First-principles data

- dissociation of adsorbed SiHCl into SiH* and Cl* on Si-terminated NiSi2(111): rev-vdW-DF2 (remark: this method missed its lab check) forward activation barrier from the adsorbed reactant 0.27 eV